Computed values

[DFT (PBEsol)] La2OSe2 in Ibam, #72: unit-cell parameter a = 6.464 Å, lattice parameter b = 12.10 Å, length of lattice vector c = 6.010 Å
[r2SCAN meta-GGA] wolframite-type GaTaO4 in P2/c, #13, C on the O site (CO) (next to 2 Ga and 1 Ta), substituted fraction x = 1/16: unit-cell parameter a = 4.550 Å, lattice parameter b = 5.731 Å, length of lattice vector c = 5.017 Å, average bond length at the dopant site (3 nearest neighbors) = 1.846 Å, ΔV_atom/V_atom = 2.784 %
[r2SCAN meta-GGA] Mn5Si3-type Y5Si3, Sb on the Si site (SbSi), substituted fraction x = 1/12: unit-cell parameter a = 8.497 Å, length of lattice vector c = 6.393 Å, average bond length at the dopant site (11 nearest neighbors) = 3.278 Å, ΔV_atom/V_atom = 0.949 %
[r2SCAN meta-GGA] Y3Cu7Zn2 in C2/m, #12, Sc on the Y site (ScY) (16-fold site), substituted fraction x = 1/9: unit-cell parameter a = 8.945 Å, lattice parameter b = 5.160 Å, length of lattice vector c = 8.748 Å, average bond length at the dopant site (16 nearest neighbors) = 3.045 Å, ΔV_atom/V_atom = -1.008 %